Computed values

Calculations on the homogeneous gas reaction CuI + SiCl2 → Cu(SiCl2I) (bond insertion) with ωB97X-D3(BJ) yield a Cu-I distance (reacting bond in the first reactant) of 2.37 Å, a Cu-I Mayer bond order (reacting bond in the first reactant) of 1.04 and a Hirshfeld charge on the Cu in the first reactant of 0.36 e.
With optB88-vdW on rev-vdW-DF2 geometries, we obtain for an ordered monolayer of the sulfonic acid C6H6O3S (R-SO3H → RSO3* + H*, R = phenyl, H* on a surface anion) on bare (001) surface of the monoclinic polymorph of HfO2 (2-molecule cell, 2.53 molecules/nm²) (remark: this kind of calculation missed its lab check; such changes were mostly too negative; the surface may rebuild to a lower form; includes a rearrangement of the surface) a change in work function on coating (the step in the vacuum level, with no band bending) of -0.93 eV.
Calculations on a Zn atom (bonded to 4 O; 3.04 Å from the defect) at an O vacancy (charge 0; the missing O was bonded to 3 In; nearest metals In at 1.8 Å, In at 1.9 Å, In at 2.4 Å, Zn at 3.0 Å and In at 3.8 Å) in a-InZnO (In:Zn = 5:1) with LAK on r2SCAN geometries (remark: such values missed their lab check; a learned potential made the glass) yield a quadrupole coupling C_Q of ⁶⁷Zn of -20.7 MHz.
With ωB97M-V//r2SCAN+rVV10, we obtain for the reaction Ga(NMe2)* + F* + Ga(NMe2)3(g) → Ga(NMe2)2* + GaF(NMe2)2(g) at a top Ga atom (originally bonded to 6 F) on sixfold-coordinated site on GaF3(01-12) (2.01 nm² surface cell) (remark: not checked against measurements; a state may be metastable) a reaction energy of the ligand's uptake of -0.35 eV.
With HISS, we obtain for O interstitial near the amorphous HfO2/amorphous Al2O3 interface (4.4 Å from interface 2 in a-HfO2, coordinated by 1 Hf and 2 O in the +2 charge state and by 3 Hf in the -2 charge state) (remark: one site in one model; the same calculation in HSE06 missed its lab check) an effective correlation energy U (charge +1) of 0.84 eV.
With HSE, we obtain for oxygen vacancy (V_O) in amorphous indium gallium tin oxide with In:Ga:Sn = 4:1:1 (mean of the values at the individual sites) (remark: a learned potential made the glass; not checked against measurements; the RPA puts such levels lower in energy; leaves out sites that trap nothing, so probably too deep for the whole film; some of its traps are shallow in r2SCAN, and may ionise in a larger cell) a transition level below conduction band (+2/0) of -0.54 eV, a transition level below conduction band (+2/0, after any downhill hop at each charge) of -0.79 eV and a transition level below conduction band (+2/0, with both charges kept at one site) of -0.29 eV.
With RPBE//rev-vdW-DF2, we obtain for the reaction Al(N(CH3)2)Cl2* → AlCl2* + N(CH3)2* on Al/Cu-terminated θ-CuAl2(101) (remark: this method puts whole depositions too far uphill) a reaction energy (each species adsorbed separately) of 0.35 eV.
With LDA on r2SCAN+rVV10 geometries, we obtain for a zero-bias junction of w-AlN(0001) with Ti-terminated TiN(111) on both sides (8 cation planes thick, rock-salt TiN strained to fit the film, abrupt single-domain model, with 1 N added for each outermost cation at its top interface, polarized toward the top interface) (remark: the same calculation in HSE06 missed its lab check) an electron barrier (interface that the polarization points away from) of 1.98 eV, an electron barrier (interface that the polarization points toward) of 2.84 eV, a hole barrier (interface that the polarization points away from) of 2.36 eV and a hole barrier (interface that the polarization points toward) of 1.51 eV.
Calculations on an O atom (bonded to 1 In and 2 Ga; 2.55 Å from the defect) at an O vacancy with one H 5.5 Å away (charge +1; as H on metal; the missing O was bonded to 1 In and 2 Ga; the metals nearest to the vacant site are Ga at 1.8 Å, Ga at 2.1 Å, In at 2.3 Å, Ga at 2.8 Å and Ga at 3.3 Å) in a-In–Ga–Zn–O with cation ratio In:Ga:Zn = 2:3:1 with LAK on r2SCAN geometries (remark: such values missed their lab check; a learned potential made the glass) yield a quadrupole coupling C_Q of ¹⁷O of -3.62 MHz.
Calculations on AlH2(acac)* → AlH(acac)* + H* over the Co(0001) slab (acac: acetylacetonate) with harmonic transition-state theory on r2SCAN+rVV10//rev-vdW-DF2 (remark: the same calculation in rev-vdW-DF2 missed its lab check on barriers) yield a log10 of the backward rate constant in s⁻¹ (300 °C, per site at unit coverages) of 2.5 and a log10 of the reaction probability per collision from the gas (300 °C) of 0.0.
Calculations on the reaction Si-H + H2S → Si-SH + H2 of one molecule with one Si-H bond in amorphous H12Si108 (a-Si:H, 10 at.% H) (typical-bond average, N = 3) with PBE0-D3(BJ) on r2SCAN+rVV10 geometries (remark: barely checked against measurements; a learned potential made the glass; probably about 0.2 eV too low, to judge by coupled cluster on molecules; at some sites it includes the molecule's move from another atom, where it may react more easily) yield an activation barrier (from the molecule's lowest state beside the bond) of 1.46 eV.
Calculations on the reaction Ti(C6H6)2(g) → TiC(s) + 8 C(s) + 3 CH4(g) with optB88-vdW//rev-vdW-DF2 (remark: this method missed its lab check, putting depositions too far uphill) yield an electronic reaction energy of -5.72 eV, a reaction free energy with each gas at 1 bar (200 °C) of -6.87 eV, a reaction free energy with each gas at 1 bar (300 °C) of -7.08 eV and a reaction free energy with each gas at 1 bar (400 °C) of -7.28 eV.